Computed values

When thermal MoI4/Si2Cl6/H2 ALD of MoSi2 on tetragonal MoSi2(110) with Mo/Si termination (doses: 10 Pa for 2 s then 100 Pa for 10 s then 100 Pa for 10 s, with 5 s purges) is calculated with a mean-field microkinetic model on RPBE//rev-vdW-DF2 (worse than guessing on published processes) (remark: this model missed its lab check; growth from the precursor alone may be false; some by-products' volatility is assumed; unlimited, CVD-like growth from an endless supply of gas, off the film's composition), the net growth per cycle of molybdenum at a deposition temperature of 400 °C is 22 atoms/nm² and the net growth per cycle of silicon at a deposition temperature of 400 °C is 7.1 atoms/nm².